DFT results

| compound | space group | case | theory | remark | binding energy (positive if they attract) (Y_Hf(-1) + F_i(+1) → Y_Hf–F_i(0)) [eV] |
|---|---|---|---|---|---|
| monoclinic HfO₂ | No. 14 | complex formed by an Y-for-Hf substitution and a F interstitial defect | PBE0 | Y_Hf–F_i(0) can rearrange into a lower defect; the host may rearrange around Y_Hf–F_i(0); Y_Hf–F_i can rearrange into a lower defect; F_i(+1) can rearrange into a lower defect; F_i can rearrange into a lower defect | 0.82 |